Calculated properties

orthorhombic C2 Ge3 Si2 Sn1 (space group Pmm2, orthorhombic) by HSE06 hybrid DFT (remark: doubtful: it includes the strain energy of another functional's geometry) → ΔH<sub>mix</sub> relative to SnSi<sub>5</sub>C<sub>2</sub> (Pmm2) and SnGe<sub>5</sub>C<sub>2</sub> (Pmm2) 9.790 meV per atom
SnSi3Ge2C2 (space group Pm) by DFT (PBEsol) (remark: doubtful: the cell and its end members may not have kept one structure) → ΔH<sub>mix</sub> relative to SnSi<sub>5</sub>C<sub>2</sub> (Pmm2) and SnGe<sub>5</sub>C<sub>2</sub> (Pmm2) 29.06 meV per atom